r2SCAN+rVV10 predicts that the tetragonal (P42/nmc) phase of ZrO₂ doped with Cd on 9.38% of cation sites, with 4.69% of the O sites vacant for charge compensation (fully relaxed Zr₂₉Cd₃O₆₁ supercell, one special quasi-random structure) (remark: the tetragonal cell is distorted, and is tetragonal only on average) has an ECN of Cd of 6.3, an average first-shell bond length of Cd of 2.314 Å, an ECN of Zr of 6.8, an average first-shell bond length of Zr of 2.152 Å, an ECN of O of 3.5 and an average first-shell bond length of O of 2.162 Å. r2SCAN+rVV10 predicts that the tetragonal (P42/nmc) phase of Hf₀.₅Zr₀.₅O₂ doped with Cd on 3.12% of cation sites, with 1.56% of the O sites vacant for charge compensation (fully relaxed Zr₁₆Hf₁₅CdO₆₃ supercell, one special quasi-random structure) has an ECN of Cd of 6.3, an average first-shell bond length of Cd of 2.297 Å, an ECN of Hf of 6.5, an average first-shell bond length of Hf of 2.134 Å, an ECN of Zr of 6.7 and an average first-shell bond length of Zr of 2.155 Å.